Computed values

Crystal  Symmetry  Case  Functional  Remark  Result
CO adsorbed on β-Si3N4(0001) with 6.0 F and 6.0 NH per nm²  -  coverage 0.67 per nm², intact  r²SCAN+rVV10  -  shortest non-bonded adsorbate C to surface H distance 2.69 Å; maximum change in C–O bond length upon adsorption -0.002 Å
I⁺ fragment ion production via e⁻ + GeClI3 → GeClI2 + I⁺ + 2e⁻ in the gas phase  -  -  B2GP-PLYP-D3(BJ)//ωB97X-D3(BJ)  not checked against measurements  reaction threshold energy from thermochemistry at 0 K 12.66 eV
amorphous GaZnO_x (Ga/Zn = 5/1)  -  O vacancy (charge +1; the missing O was bonded to 2 Ga and 1 Zn; nearest metals Ga at 1.8 Å, Zn at 2.0 Å, Ga at 2.7 Å, Ga at 3.2 Å and Ga at 3.7 Å)  r²SCAN  not checked against measurements; a learned potential made the glass; this form is never the stable one in HSE06  rms width of the whole ESR spectrum from In, Ga and H hyperfine coupling 104.1 mT; standard deviation σ of the entire In, Ga and H hyperfine pattern in ESR after removing the nucleus with the largest contribution 2.9 mT; normalized participation ratio of the spin density (~170-atom cell) 0.030
CN overlayer on Al3Sc(111) with both Al and Sc exposed  -  1.16 nm² surface supercell  optB88-vdW//rev-vdW-DF2  not checked against measurements; the surface itself rearranges  adlayer energy of formation normalized per adsorbate, 0.9 adsorbates per nm², reference gases CH4, NH3 and H2 1.64 eV; adlayer energy of formation normalized per adsorbate, 5.2 adsorbates per nm², reference gases CH4, NH3 and H2 1.90 eV
hexagonal aluminum nitride (AlN)  P63mc, #186  1/3[-12-10](10-10) slip, slip between the closely spaced atomic planes, d = 0.90 Å  r²SCAN  -  slip vector magnitude 3.107 Å
Gd-doped wurtzite GaN with Gd on 8.33% of cation sites  -  (0001) layer biaxially strained by -2%, one Ga44Gd4N48 quasirandom cell, no configurational averaging  LDA  not checked against measurements  ε⊥^S (static, E ⊥ c) 10.00; εzz (static, z ∥ c) at constant strain 11.38
Pca2₁ Hf0.5Zr0.5O2 with 18.8% Sn on the cation sites  -  cell and ions relaxed to zero stress, single Hf13Zr13Sn6O64 SQS cell  HSE  not checked against measurements  calculated bandgap (counting any defect levels) 5.36 eV
amorphous In-Ga-Zn oxide (In:Ga:Zn = 1:1:4)  -  O atom (bonded to 4 Zn; 3.38 Å from the defect) at an O vacancy (charge 0; the missing O was bonded to 1 Ga and 2 Zn; nearest metals Ga at 1.5 Å, Zn at 1.7 Å, Zn at 1.7 Å, Zn at 3.4 Å and Zn at 3.4 Å)  r²SCAN  such values missed their lab check; a learned potential made the glass  nuclear quadrupole coupling constant C_Q of ¹⁷O -2.26 MHz; asymmetry parameter η of the electric field gradient tensor 0.74
ferroelectric lithium tantalate  -  In substitutional on Ta, each chemical potential set to the energy per atom of the pure element  HSE  a hybrid suits this metal reservoir poorly; not checked against measurements  formation energy with the Fermi level at midgap 6.65 eV; preferred defect charge q with the electron chemical potential at mid-gap -2 e; charge-state +4 formation energy (EF at the VB maximum) 5.34 eV; charge-state +3 formation energy (EF at the VB maximum) 5.95 eV; charge-state +2 formation energy (EF at the VB maximum) 7.04 eV; charge-state -2 formation energy (EF at the VB maximum) 12.14 eV
amorphous SiO2 with 4.1 Si-CH3 per nm²  -  reaction BuSH → SBu* + H* (by S-H scission, opening one of the surface's Si-O bonds; BuSH = butanethiol), 1.45 nm² cell, gas at 10 Pa  transition-state theory on optB88-vdW//r²SCAN+rVV10  r2SCAN+rVV10 missed its lab check on sticking probabilities; may include the release of crowding strain; one patch of a glass that a learned potential made; the slab may have a lower form  activation energy for reaction out of the adsorbed state from the Arrhenius equation at 250 °C 1.22 eV; log10 of the forward rate constant from the adsorbed state (s⁻¹) at 250 °C -0.1; log10 of the rate constant of the reverse reaction in s⁻¹ at 250 °C 7.1; log10(r_fwd / s⁻¹) per site at 250 °C, reverse reaction neglected -5.9
Ti substituting for Si at the coincidence interface of C54 TiSi2(001) with Si-terminated 3C-SiC(111)  -  area per antisite 0.59 nm², commensurate at 3:7 surface cells, twist angle of 10.7°, in-plane strains of 1.6% and 1% in SiC, lattice axes labelled a < b < c  r²SCAN  not checked against measurements; an idealized interface, with no sites tried inside the SiC  surface segregation energy E_seg^surf relative to the antisite in bulk TiSi2, antisite on the TiSi2 fracture surface (negative if bound) -1.67 eV
bare rutile GeO2(110)  -  reaction Ge* + HCOOH(g) → Ge(HCOO)* + H* (on O) at a top Ge atom (originally bonded to 5 O), 1.43 nm² cell  RPBE//r²SCAN+rVV10  not checked against measurements; sensitive to the slab's thickness  ΔE of ligand uptake -1.04 eV